Calculated properties

compound & symmetry & case & functional & remark & electron affinity [eV] & observed \\
\hline
(10$\bar{1}$0) wurtzite aluminum arsenide surface & - & 3.5 Å thick film & DFT (r2SCAN) & - & 2.97 & AlAs (zincblende, F-43m): electron affinity 3.5 eV (298 K) \\
(010) AlB$_2$GaN$_4$ surface & Cm & 5.7 Å thick film & PBE0@PBE & - & 2.15 & - \\
(11$\bar{2}$0) Al$_2$CS surface & R3m & 8.6 Å thick film & hybrid DFT (HSE06) & - & 3.74 & - \\
(11$\bar{2}$0) ordered Al$_{0.5}$Ga$_{0.5}$P surface & P3m1 & 9.7 Å thick film & HSE06@PBE & - & 3.67 & - \\
(001) silicon-III surface & - & 6.7 Å film with H-terminated surfaces & DFT (PBE) & - & 3.65 & - \\
ZrO2 & - & (010) film, about 8 Å thick, with Sn for the outermost Zr & DFT (PBE) & - & 4.13 & - \\
(010) HgTe$_6$Zn$_5$ surface & Cm & 13.0 Å thick film & DFT (r2SCAN) & - & 3.64 & - \\
In2TeSe & R3m & sheet, 3 layers & HSE06@PBE & doubtful & 4.15 & - \\
(100) CdCsLaN$_2$ surface & Cmc2$_1$ & 7.4 Å thick film & DFT (PBE) & - & 1.54 & - \\
(110) chalcopyrite magnesium silicon arsenide surface & - & 8.4 Å thick film & WC & - & 4.21 & - \\
rhombohedral bismuth(III) selenide & - & two-dimensional structure, 1L & PBEsol+D3(BJ) & - & 4.91 & - \\
(11$\bar{2}$0) ordered Ga$_{0.5}$Al$_{0.5}$N surface & P3m1 & 6.3 Å thick film & DFT (PBE) & - & 3.67 & - \\
stishovite (silica) & - & (100)-oriented surface, 10.5 Å thick film & DFT (PBEsol) & - & 3.89 & SiO2 (amorphous): electron affinity 0.9 eV (298 K) \\
WSSe & P-3m1 & sheet, 4 layers & DFT (PBE) & - & 3.59 & - \\
(10$\bar{1}$0) α-sodium disulfide surface & P$\bar{6}$2m & 4.4 Å thick film & DFT (PBEsol) & - & 2.38 & - \\
(11$\bar{2}$0) ordered PbS$_{0.5}$Se$_{0.5}$ surface & R$\bar{3}$m & 4.2 Å thick film & hybrid DFT (HSE06) & - & 2.95 & - \\
romarchite (tin monoxide) & - & two-dimensional structure, 2-layer slab & PBE+D3 & - & 3.28 & SnO (P4/nmm): electron affinity 3.8 eV (printed film about 4 nm thick, UPS) \\
Bi$_2$S$_3$Sb$_2$Te$_3$ & Cm & two-dimensional structure, 1L & PBE+D3(BJ) & - & 4.52 & - \\
YScO$_3$ (yttrium scandate) & P2$_1$/m & (010)-oriented surface, 3.7 Å thick film & DFT (r2SCAN) & - & 1.43 & - \\
LiBiO$_3$ (lithium bismuthate) & R$\bar{3}$c & (11$\bar{2}$0)-oriented surface, 8.1 Å thick film & DFT (PBEsol) & - & 6.88 & - \\
cubic NiP2 & Pa-3 & (001) surface, 5.4 Å film & WC & - & 4.87 & - \\
KCl & - & (110) film, about 8 Å thick, with Na for the outermost K & PBE+D3(BJ) & - & 2.34 & - \\
O$_5$S$_3$W$_4$ & Cm & two-dimensional structure, 2-layer slab & PBE+D3(BJ) & doubtful & 3.81 & - \\
CuPt-ordered Ga2AsSb & R3m & (11-20) surface, 10.4 Å film & DFT (PBE) & - & 4.16 & - \\